MgCl₂ (101̄4) surface, reaction Mg(OCH3)2* → Mg vacancy + Mg(OCH3)2(g) at a top Mg atom (originally bonded to 5 Cl), 1.56 nm² cell
functional: HSE06-D3(BJ)//r2SCAN+rVV10
remark: not checked against measurements
desorption energy of the volatile etch product: 4.60 eV

gaseous trichloro(methyl)silane (SiMeCl3), Cl atom (bonded to Si; one of 3 alike), isolated molecule
functional: PBEsol ΔSCF on r2SCAN+rVV10 geometries
Cl 2p3/2 XPS binding energy on the vacuum scale with single-line experimental calibration: 206.26 eV
Cl 2p3/2 XPS chemical shift referenced to the Cl atom bonded to H in the free HCl molecule: -1.13 eV

4H-SiC (P63mc), B on C's site next to interstitial F, 4H polytype, charge +1, spin 1/2, on the quasi-cubic site of C, about Cs symmetry, nucleus: Si with 1 F at 1.68 Å and 3 C at 1.82 to 1.84 Å, 2.96 Å from the atom with the most spin
functional: DD-PBE0 on HSE06 geometries
remark: the isotropic part lacks core polarization
²⁹Si isotropic hf coupling (Axx + Ayy + Azz)/3: -6.17 MHz
anisotropic part b of the silicon-29 hyperfine interaction (where A∥ = a + 2b): -1.41 MHz

RuO₃ on N/Ru(0001) at an N precoverage of 5.9 atoms/nm², 1.02 nm² cell
functional: rev-vdW-DF2
remark: this method missed its lab check on clean surfaces
chemisorption or physisorption energy (negative if bound): -3.55 eV
adsorption energy relative to that on the clean surface (positive = destabilized): 1.38 eV

La on Al's site in a stack of amorphous Al₂O₃ between Mo(110) electrodes with 6.2 more O per nm², 9.1 Å from the electrode's outer plane at interface 2, in the amorphous Al2O3, at a site bonded to 4 O, 8.9×10¹³ per cm²
functional: LAK
remark: one site in one model; the defect moves or rebonds away from this site; includes a wider rearrangement of the stack; not checked against measurements
formation energy at the electrode's Fermi level (against double hcp La and fcc Al): 1.45 eV

gaseous CrO2, name: chromium dioxide
functional: ωB97M-V//ωB97X-D3(BJ)
energy change on structural relaxation of the anion after vertical electron attachment: -0.14 eV

zincblende gallium monoarsenide (No. 216), complex formed by an O-on-As substitution and a Ga-site vacancy (OAs–VGa), charge 0, spin 1, about Cs symmetry, nucleus: As with 3 Ga at 2.44 to 2.46 Å, with the most spin, mean of 2 alike
functional: r2SCAN on HSE06 geometries
⁷⁵As nuclear quadrupole coupling constant: 52.7 MHz
atomic spin population (Voronoi partitioning): 0.368 electrons

wz-GaN:Mg,Sn with 25% Mg and 25% Sn as percentages of all cation sites, stress-free, one quasi-random Ga24Mg12Sn12N48 cell
functional: HSE
remark: not checked against measurements
thickness-mode electromechanical coupling coefficient kt²: 4.6 %

O₂Si-back-bonded Si dangling bond near the SiO₂/Si(001) interface of model 2, 0.9 Å into the amorphous SiO2 from interface 1, total charge 0, reaction: Si-H + H′2 → Si-H′ + HH′
functional: HSE06 + transition-state theory with a kT/h prefactor
remark: one path at one site in one model; this method missed its lab check
lg(kf/s⁻¹), ZPE-corrected, at 125 °C: -16.3
lg(kf/s⁻¹), ZPE-corrected, at 400 °C: -4.1
decadic logarithm of the ZPVE-corrected rate constant of the reverse reaction in s⁻¹ at 125 °C: -18.0
decadic logarithm of the ZPVE-corrected rate constant of the reverse reaction in s⁻¹ at 400 °C: -5.2

180° DW on (213̄0) in wurtzite-type CdSe, an IDB* with a kink every 2½ cells, whose step moves those kinks
functional: HSE06 on r2SCAN+rVV10 geometries
remark: not checked against measurements
γDW: 99.4 mJ/m²
energy barrier for domain-wall motion by one step, per unit area: 60.4 mJ/m²

silicon (100) surface, 2×1 dimer reconstruction, with one hydrogen atom on each dimer atom, reaction RuCpEt(CO)2 → Ru(C5H5)Et(CO)* + CO (RuCpEt(CO)2 = dicarbonyl(cyclopentadienyl)(ethyl)ruthenium), 1.18 nm² cell, gas at 10 Pa
functional: transition-state theory on rev-vdW-DF2//r2SCAN+rVV10
remark: this method missed its lab check on sticking probabilities; a lower path may exist; with estimated vibrations
log10(k/s⁻¹) from the adsorbed state at 250 °C: -7.9

O segregated to the Σ3 (111)[11̄0] symmetric tilt GB in body-centred cubic Mo, 1.45 solute atoms per nm²
functional: RPBE
remark: the same calculation in r2SCAN missed its lab check
energy change on moving the solute from its most stable bulk Mo site to the most stable segregation site (negative if bound): -2.37 eV